First-principles data

## Na4O(SO4) (I-4)
r2SCAN results
density: 2.33 g/cm³
E_hull (compound itself excluded from the hull): 104 meV per atom
energy of cohesion: 3.84 eV/atom

## LuRh (Pm-3m)
PBE results
density: 12.15 g/cm³
E_hull (compound itself excluded from the hull): -138 meV per atom
energy of cohesion: 5.88 eV/atom
N(E_F): 0.39 per eV per atom

## PbSi2O5 (#31)
r2SCAN+rVV10 results
density: 4.99 g/cm³
E_hull (compound itself excluded from the hull): 46 meV per atom
energy of cohesion: 5.98 eV/atom

## 1T-titanium diselenide
r2SCAN+D4 results
density: 5.10 g/cm³
E_hull (compound itself excluded from the hull): -42 meV per atom
N(E_F): 0.16 per eV per atom
experiment: density = 5.26 g/cm³ (hexagonal)

## C1b MnNiSb
r2SCAN results
density: 7.65 g/cm³
E_hull (compound itself excluded from the hull): -120 meV per atom
energy of cohesion: 3.86 eV/atom
N(E_F): 0.29 per eV per atom
experiment: density = 7530 kg/m³ (C1_b half-Heusler)

## CaZn26OS26 (#1)
r2SCAN results
density: 4.08 g/cm³
E_hull (compound itself excluded from the hull): 24 meV per atom
energy of cohesion: 3.26 eV/atom

## SrCu2O2 (#141)
r2SCAN results
density: 5.61 g/cm³
E_hull (compound itself excluded from the hull): 29 meV per atom
energy of cohesion: 4.58 eV/atom
experiment: density = 5.54 g/cm³ (single crystal, X-ray density, X-ray diffraction)

## Ga2Al3Ge3Te4 (#166)
r2SCAN+rVV10 results
density: 4.73 g/cm³
energy of cohesion: 3.58 eV/atom
N(E_F): 0.22 per eV per atom

## niobium phosphide (NbP) (#109)
r2SCAN results
density: 6.44 g/cm³
E_hull (compound itself excluded from the hull): -166 meV per atom
energy of cohesion: 6.02 eV/atom
N(E_F): 0.05 per eV per atom
experiment: density = 6.504 g/cm³ (X-ray)

## Sr3InP3 (Pnma)
r2SCAN results
density: 4.01 g/cm³
energy of cohesion: 3.72 eV/atom
experiment: density = 4.06 g/cm³ (orthorhombic, X-ray density)

## Ba3PtN (#62)
r2SCAN+rVV10 results
density: 7.30 g/cm³
energy of cohesion: 4.19 eV/atom
N(E_F): 0.623 per eV per atom

## Mg4Ir2Pt (#139)
LDA results
density: 10.69 g/cm³
N(E_F): 0.32 per eV per atom

## TbRu2Al2B (#123)
r2SCAN results
density: 7.46 g/cm³
E_hull (compound itself excluded from the hull): -1 meV per atom
N(E_F): 0.38 per eV per atom

## CaPr2Pd2 (#12)
r2SCAN results
density: 6.53 g/cm³
E_hull (compound itself excluded from the hull): 36 meV per atom
N(E_F): 0.58 per eV per atom

## Ag3NbS4 (#215)
r2SCAN results
density: 4.81 g/cm³
E_hull (compound itself excluded from the hull): 32 meV per atom
energy of cohesion: 3.89 eV/atom

## ZrAu5Al2 (#123)
r2SCAN results
density: 13.52 g/cm³
E_hull (compound itself excluded from the hull): 101 meV per atom
energy of cohesion: 4.12 eV/atom
N(E_F): 0.41 per eV per atom

## γ-magnesium hydride
r2SCAN results
density: 1.47 g/cm³
E_hull (compound itself excluded from the hull): -263 meV per atom
energy of cohesion: 2.39 eV/atom
experiment: MgH2 (P42/mnm): density = 1.38 g/cm³, cohesive energy = 658.3 kJ/mol (298.15 K, atomisation enthalpy at 298 K)

## CsCuHfTe3 (#63)
r2SCAN results
density: 6.42 g/cm³
E_hull (compound itself excluded from the hull): -15 meV per atom
energy of cohesion: 3.89 eV/atom
N(E_F): 0.02 per eV per atom

## KIr2P2 (#139)
r2SCAN results
density: 7.96 g/cm³
energy of cohesion: 5.12 eV/atom
N(E_F): 0.22 per eV per atom

## cubic perovskite cesium calcium fluoride (#221)
r2SCAN+rVV10 results
density: 4.22 g/cm³
E_hull (compound itself excluded from the hull): -12 meV per atom
energy of cohesion: 4.92 eV/atom

## HfTeO4 (P21/c)
r2SCAN+D4 results
density: 8.18 g/cm³

## Y5IrPt2As2 (#63), treated as non-magnetic
r2SCAN+rVV10 results
density: 8.55 g/cm³
energy of cohesion: 6.14 eV/atom
N(E_F): 0.473 per eV per atom

## ScTi2Sb (Cmcm)
r2SCAN+rVV10 results
density: 5.44 g/cm³
E_hull (compound itself excluded from the hull): -29 meV per atom
energy of cohesion: 4.86 eV/atom
N(E_F): 0.84 per eV per atom

## YRuGe (#129)
r2SCAN results
density: 7.33 g/cm³
energy of cohesion: 5.53 eV/atom
N(E_F): 0.62 per eV per atom